[ωB97M-V/SMD//B3LYP-D4] third transition state (TS3) in the aqueous cleavage of the Si-Ge bond of SiF3-Ge(SiH3)3, a cluster model of SiGe, by F⁻, 3 further explicit waters, etchant at 1 mol/L, associative path; at this point: Si-Ge breaks: WBI of the Si–Ge bond to the leaving group = 0.05, IAO charge on the central Si atom = 2.06 e, partial charge on the leaving germanium from intrinsic atomic orbital analysis = -0.58 e
[ωB97M-V/SMD//B3LYP-D4] the first intermediate in the aqueous cleavage of the Si-Ge bond of SiH2(GeH3)-GeH3 (a cluster model of SiGe) by HF2⁻, 6 further explicit waters, etchant at 1 mol/L, associative path; at this point: adduct: WBI of the Si–Ge bond to the leaving group = 0.82, IAO charge on the central Si atom = 0.54 e, partial charge on the leaving germanium from intrinsic atomic orbital analysis = 0.05 e, Si-F WBO (newly formed bond) = 0.24
[ωB97M-V/SMD//B3LYP-D4] Si-Ge acid-hydrolysis TS2 of the SiGe cluster model Si(OH)3-GeH3 with H3O⁺ in water, 3 further explicit waters, etchant at 1 mol/L, associative path; at this point: Si-Ge breaks and H transfer: WBI of the Si–Ge bond to the leaving group = 0.30, IAO charge on the central Si atom = 1.85 e, partial charge on the leaving germanium from intrinsic atomic orbital analysis = -0.32 e
[ωB97M-V/SMD//B3LYP-D4] intermediate formed when HO2⁻ oxidizes the Si-Ge bond of the SiGe model cluster Si(OH)2F-GeH3 in water, 3 further explicit waters, etchant at 1 mol/L, multistep oxidation; at this point: adduct: WBI of the Si–Ge bond to the leaving group = 0.81, IAO charge on the central Si atom = 1.61 e, partial charge on the leaving germanium from intrinsic atomic orbital analysis = 0.08 e
[ωB97M-V/SMD//B3LYP-D4] first intermediate on the reaction path for Si–Ge cleavage by NH2O⁻(aq) in SiGe modeled as the SiH(GeH3)2-GeH3 cluster, 3 further explicit waters, etchant at 1 mol/L, associative path; at this point: adduct: WBI of the Si–Ge bond to the leaving group = 0.94, IAO charge on the central Si atom = 0.46 e, partial charge on the leaving germanium from intrinsic atomic orbital analysis = 0.17 e, Si-O WBO (newly formed bond) = 0.39
[ωB97M-V/SMD//B3LYP-D4] second intermediate of Si–Ge bond scission in SiH2(GeH3)–GeH3 (SiGe cluster model) by aqueous F⁻, 1 further explicit water, etchant at 1 mol/L, associative path; at this point: with the bond broken and a new group on the center: WBI of the Si–Ge bond to the leaving group = 0.07, IAO charge on the central Si atom = 0.89 e, partial charge on the leaving germanium from intrinsic atomic orbital analysis = -0.33 e, Si-F WBO (newly formed bond) = 0.54
[ωB97M-V/SMD//B3LYP-D4] second intermediate in the aqueous cleavage of the Si-Ge bond of Si(OH)-Ge at a corner of a ten-atom cage cut from silicon and capped with H, as on a (111) face, with Si elsewhere (a cluster model of SiGe) by HF, 3 further explicit waters, etchant at 1 mol/L, associative path; at this point: with the bond broken and a new group on the center: WBI of the Si–Ge bond to the leaving group = 0.03, IAO charge on the central Si atom = 1.11 e, partial charge on the leaving germanium from intrinsic atomic orbital analysis = -0.32 e, Si-F WBO (newly formed bond) = 0.56
[ωB97M-V/SMD//B3LYP-D4] first transition state in the aqueous oxidation of the Si-Ge bond of Si(OH)3-GeH3 (a cluster model of SiGe) by peracetic acid with HF, 3 further explicit waters, etchant at 1 mol/L, its parts already together, multistep oxidation; at this point: Si-O forms and H transfer: WBI of the Si–Ge bond to the leaving group = 0.88, IAO charge on the central Si atom = 1.55 e, partial charge on the leaving germanium from intrinsic atomic orbital analysis = 0.13 e, Wiberg bond order of the Si–O bond being formed = 0.23